m-zirconium dioxide, silicon-for-zirconium substitution complexed with a fluorine-for-oxygen substitution, charge 0, spin 1/2, on the O site with 4 Zr at a mean 2.21 Å, about C1 symmetry, nucleus: Zr with 7 O at 2.05 to 2.28 Å, 3.43 Å from the atom with the most spin; HSE06 (remark: this charge is never the stable one); quadrupole coupling eQVzz/h of ⁹¹Zr: -18.5 MHz; field-gradient asymmetry η: 0.62; net spin on the atom (in its Voronoi cell): 0.011 electrons; net s spin on the atom (in its PAW sphere): 0.002 electrons; net p spin on the atom (in its PAW sphere): 0.001 electrons; net d spin on the atom (in its PAW sphere): 0.009 electrons